DFT results

SiMe3(NMe2) adsorbed on Ge(111), with one H on each top Ge atom, 0.80 intact molecules per nm² by r2SCAN+rVV10 => deformation energy of the surface 0.01 eV, deformation energy of the adsorbate 0.01 eV, interaction energy of the deformed adsorbate and surface -0.43 eV, nonlocal dispersion term of the adsorption energy -0.32 eV
wurtzite GaN, Mn(Ga)–Beᵢ, charge +2, Cs symmetry, local vibrational mode: the highest of 7 by r2SCAN => harmonic wavenumber 873 cm-1, harmonic wavenumber (¹⁵N in place of ¹⁴N at an N 1.64 Å from the defect's Be) 868 cm-1
amorphous oxide with a metal composition of In:Ga:Zn = 3:2:1, O atom (bonded to 2 In and 2 Ga; 3.96 Å from the defect) at an O vacancy holding one H (charge +1; as H on metal; the missing O was bonded to 2 In and 1 Ga; nearest metals In at 1.9 Å, In at 2.1 Å, Ga at 2.7 Å, Ga at 3.1 Å and Ga at 3.4 Å) by r2SCAN (remark: such values missed their lab check; a learned potential made the glass) => quadrupole coupling C_Q of ¹⁷O -2.19 MHz, field-gradient asymmetry η 0.66
zinc-blende GaP, Pt(Ga) center, charge +1, spin 1, about Cs symmetry, nucleus: P with 4 Ga at 2.36 Å, 5.95 Å from the atom with the most spin, mean of 2 alike by HSE06 (remark: the ground state is unsure; the isotropic part lacks core polarization) => isotropic ³¹P hyperfine coupling a 22.6 MHz, axial ³¹P hyperfine coupling b (A∥ = a + 2b) 5.07 MHz
substitutional Al on the Ta site 3.7 Å below the N-terminated ε-TaN(10-11) surface by rev-vdW-DF2 (remark: this method missed its lab check on pure metals) => substitution energy (Al taken from solid Al, Ta returned to solid Ta) 1.84 eV
4H-SiC [P6₃mc, #186], Be(Si)–Ti(Si), 4H polytype, charge -1, spin 1/2, on the hexagonal site of Si and the quasi-cubic site of Si, about C1 symmetry, nucleus: Ti with 4 C at 1.95 to 2.06 Å, part of the defect, 4.42 Å from the atom with the most spin by PBEsol on HSE06 geometries => net spin on the atom (in its Voronoi cell) 0.021 electrons
protonolysis reaction Al(C₂H₅)I₂(g) + HI(g) → AlI₃(g) + C₂H₆(g) by ωB97X-D3(BJ) => Al-C distance (reacting bond in the first reactant) 1.94 Å, Al-C Mayer bond order (reacting bond in the first reactant) 1.09, Hirshfeld charge on the Al in the first reactant 0.43 e, H-I distance (reacting bond in the second reactant) 1.61 Å, H-I Mayer bond order (reacting bond in the second reactant) 0.99
clean β-Si₃N₄(0001) surface, C atom (in C4F5; bonded to 2 F and 2 C) of reacted octafluorocyclobutane (split into C4F5 (on N and Si) and 3 × F (on Si)), θ = 0.67 nm⁻² by PBEsol ΔSCF on r2SCAN+rVV10 geometries (remark: its lab check passed, but had no case like this; the surface is metastable, as it has a lower form; other products may be lower; less sure, as electrons probably drifted into a level that the hole pulls down) => core-level C 1s binding energy (from the vacuum level of the adsorbate-free surface, calibrated to one measured line) 295.16 eV
bixbyite In₂O₃, Mg(In)–Zn(In), charge 0, on the In site with 6 O at 2.13 to 2.23 Å, atom: O with 1 O at 1.52 Å, 1 Mg at 2.05 Å and 2 In at 2.37 to 2.39 Å, 2.1 Å from the defect by PBEsol ΔSCF on r2SCAN geometries (remark: such values missed their lab check; less sure, as charge may have moved towards the hole) => core-level O 1s binding-energy shift (relative to the perfect crystal) 1.91 eV
OH-terminated α-Al₂O₃(0001) with 15.3 bridging OH nm⁻², band of the O-H stretch of hydrogen-bonded OH bonded to two Al (the lower in wavenumber of 2 such; one mode per cell) at the reacting site before the step O-H* + O-Hf(OH)3* → (O)2Hf(OH)2* + H2O (earlier: HfCl4 binds at O-H and loses Cl as HCl, then H2O replaces the grafted group's Cl with OH, releasing HCl (three times)), supercell cross-section 1.4 nm² by r2SCAN+rVV10 (remark: such values missed their lab check in r2SCAN+rVV10) => harmonic wavenumber 3586 cm-1, harmonic wavenumber with D in place of H 2613 cm-1
amorphous InGaZnO₄ surface bearing 6.9 OH groups per nm², reaction O-H* + O-Ta(NtBu)(NEt2)2* → (O)2Ta(NtBu)(NEt2)* + HNEt2 (later ligand exchange; following O-H* + Ta(NtBu)(NEt2)3 → O-Ta(NtBu)(NEt2)2* + HNEt2; the grafted Ta is bonded to two O of the surface), periodic surface cell, 1.16 nm² by r2SCAN+rVV10 (remark: one patch of a glass that a learned potential made) => H-N distance at the transition state (a bond that the reaction forms) 1.33 Å, O-H distance at the transition state (a bond that the reaction breaks) 1.19 Å, Ga-N distance at the transition state (a bond that the reaction breaks) 3.17 Å, Ta-N distance at the transition state (a bond that the reaction breaks) 2.13 Å, lower bound on the transition state's imaginary frequency 729 cm-1
rhombohedral perovskite LaAlO₃, Nᵢ center by HSE06 (remark: a lower state may be missing; a further charge may be stable; this method missed its lab check) => highest stable charge 3 e
antipolar orthorhombic Pbca HfO₂ with an yttrium cation fraction of 6.25% and a compensating oxygen-vacancy concentration of 1.56% of O sites, film constrained in plane to the (111) net of the polar phase, biaxially strained by +2%, own lowest-energy orientation, alloy modeled by one Hf₃₀Y₂O₆₃ SQS by r2SCAN (remark: not checked against measurements) => shortest edge of the pseudocubic cell 5.101 Å, middle edge of the pseudocubic cell 5.122 Å, longest edge of the pseudocubic cell 5.277 Å
gaseous MoH2(EtCp)(HCOO) by PBE0-D3(BJ)//ωB97X-D3(BJ) => energy of the triplet relative to the singlet 2.0 kJ/mol
bare AlN(10-10), ordered monolayer of the thiol C7H8S (R-SH → RS* + H*, R = benzyl, H* on a surface anion), 3.24 molecules per nm², 1 per cell by optB88-vdW on rev-vdW-DF2 geometries (remark: not checked against measurements) => reaction energy per molecule (from the uncoated surface and the gas, negative if favourable) -3.57 eV
TiTaN₂ [I4₁/amd, #141], Fᵢ center, most stable site, F next to 1 Ti and 2 Ta and 4 N, host N displaced off the lattice sites by r2SCAN (remark: the real crystal is probably full of vacancies, unlike this ideal one) => shortest F-Ti distance 2.04 Å, shortest F-Ta distance 2.11 Å, shortest F-N distance 2.16 Å, distance of F from the nearest ideal N site (a vacated one) 0.74 Å
La₂O₃(0001) (hexagonal, hydroxylated, 10.0 OH/nm²), surface O atom (bonded to 2 La, and to Al of the adsorbate; 0.1 Å below the adsorbate-free surface's top heavy atom; one of 2 alike) beside the adsorbed product of the step O-H* + O-AlMeCl* → (O)2AlCl* + CH4 (earlier: AlMe2Cl monomer binds at O-H and loses Me as CH4), θ = 0.83 nm⁻² by PBEsol ΔSCF on r2SCAN+rVV10 geometries (remark: its lab check passed, but had no case like this; one of several forms of this termination; the surface is metastable, as it has a lower form; the product may have lower forms; a little less sure, as it converged slowly) => core-level O 1s binding energy (from the vacuum level of the adsorbate-free surface, calibrated to one measured line) 532.69 eV
the reaction Al(N(CH3)2)3* → Al(N(CH3)2)2* + N(CH3)2* on Al/Sc-terminated Al3Sc(111) precovered with 2.0 acac per nm², 2.03 nm² cell, acac: acetylacetonate by rev-vdW-DF2 (remark: this method missed its lab check on clean surfaces' barriers; the layer rearranges into a higher form than its reference, and a lower one may exist) => activation barrier from the adsorbed reactant 0.76 eV
the reaction SiH3N(CH3)2* → SiH2N(CH3)2* + H* on Si-terminated TaSi2(10-12) precovered with 17.7 Ta per nm², 1.53 nm² cell by harmonic transition-state theory on r2SCAN+rVV10//rev-vdW-DF2 (remark: the same calculation in rev-vdW-DF2 missed its lab check on clean surfaces' barriers; an adsorbed state may be short-lived; it may split as it lands; the layer has a lower arrangement that the search missed; may be too fast, as any rise to the separated fragments isn't counted) => log10 of the forward rate constant in s⁻¹ (200 °C) 12.4, log10 of the forward rate constant in s⁻¹ (300 °C) 12.6, log10 of the forward rate constant in s⁻¹ (400 °C) 12.7
InAl₃As₄ [P-43m, #215], W(Al) center, alloy with ordered site occupancies, growth conditions best suited to forming the defect, μ_W − μ_W(elemental) = 0 eV, μ_Al − μ_Al(elemental) = -1.09 eV by r2SCAN with HSE06 band edges (remark: not checked against measurements) => formation energy with Fermi level at valence band top (charge +2) 1.58 eV, formation energy with Fermi level at valence band top (charge +1) 1.70 eV, formation energy with Fermi level at valence band top (charge 0) 2.99 eV, formation energy with Fermi level at valence band top (charge -1) 4.97 eV, formation energy with Fermi level at valence band top (charge -2) 7.50 eV, formation energy with Fermi level in mid gap 2.78 eV
MgO [Fm-3m], Ti on Mg's site next to a vacancy of Mg, charge +1, spin 1/2, about Cs symmetry, nucleus: O with 5 Mg at 2.01 to 2.05 Å, 3.05 Å from the atom with the most spin by r2SCAN on HSE06 geometries (remark: HSE06, which gave the structure, may spread the hole too far; in a test radical the isotropic part was over 25% off the all-electron value) => isotropic ¹⁷O hyperfine coupling a -6.81 MHz, axial ¹⁷O hyperfine coupling b (A∥ = a + 2b) -10.1 MHz
rhombohedral Sb₂Te₃ [R-3m, #166], B(Te) center, Wyckoff 6c, CN = 3 (Sb), d_avg = 3.00 Å by r2SCAN+rVV10 with HSE06 band edges (remark: a charge may not be stable; a further charge may be stable; this method missed its lab check) => lowest stable charge -3 e
HfZrO₄ [Pc, #7], W(Hf)–v(Zr), polar orthorhombic phase, Hf and Zr in alternate (001) planes, charge -1, spin 1/2, about C1 symmetry, nucleus: Zr with 7 O at 2.00 to 2.29 Å, 2.13 Å from the atom with the most spin by DD-PBE0 on HSE06 geometries (remark: this charge is never the stable one; the isotropic part lacks core polarization) => axial ⁹¹Zr hyperfine coupling b (A∥ = a + 2b) -1.26 MHz
a Ga vacancy near the interface of Si3N4 on the polar faces of Al0.25Ga0.75N, 5.8 Å into the Al0.25Ga0.75N from interface 1, the metal face, (0001), of Al0.25Ga0.75N against Si3N4, at a site bonded to 4 N by HSE06 (remark: one site in one model; this method missed its lab check) => vertical level above valence band of Al0.25Ga0.75N (charge 0 to -1) 2.04 eV, relaxation energy after the vertical transition (charge 0 to -1) 0.53 eV, vertical level above valence band of Al0.25Ga0.75N (charge -1 to 0) 0.96 eV, relaxation energy after the vertical transition (charge -1 to 0) 0.54 eV, mass-weighted displacement ΔQ between the charge states (0/-1) 1.9 amu^½ Å